Calculated properties

* MgCr2O2(PO4)2 in P-1, triclinic: r²SCAN+U electron m* (∥ c) 1.1 m0, electron mass 20° off the a-axis 16 m0
* Li8NpTe6 in R-3: r²SCAN+rVV10 electron effective mass in the ab plane 7.7 m0, electron m* (∥ c) 8.2 m0
* La(CN2)Br in P21/m, monoclinic: DFT-r2SCAN electron mass 10° off the a-axis 1.4 m0, electron effective mass at 10° from the normal to the ab plane 3.1 m0, electron effective mass me* along the b direction 7.9 m0
* Te2Br (ditellurium bromide) in Pnma, orthorhombic: r²SCAN+rVV10 electron effective mass me* along the b direction 0.22 m0, electron m* (∥ c) 0.89 m0, a-axis electron effective mass 2.3 m0